Calculated properties

compound  space group  system  functional  remark  result
monoclinic Cu5Au5Sn2  P2  pressure: 7.5 GPa  r²SCAN  -  lattice constant a 5.329 angstrom; cell length b 4.627 angstrom; c 7.359 angstrom; ρ 14.13 g/cc; mean nearest-neighbour distance 2.669 angstrom; shortest center-to-vertex distance in the Sn coordination polyhedron 2.663 angstrom
tetragonal Al4GaN4As  I-4m2  -  HSE06  -  near-Fermi-level density of states (DOS, window half-width ≈ 0.2 eV) 0.074 states/eV per atom
monoclinic ordered BiSbTe1.5S1.5  Pm  -  HSE06+D3  -  theoretical smallest valence-to-conduction band gap at the same k-point 0.569 eV
trirutile Ta2VO6  -  +2% (001) biaxial strain  HSE06  not the ground state  highest spin magnetic moment among all atomic sites 2.132 μB; median optical transition energy E_med 6.327 eV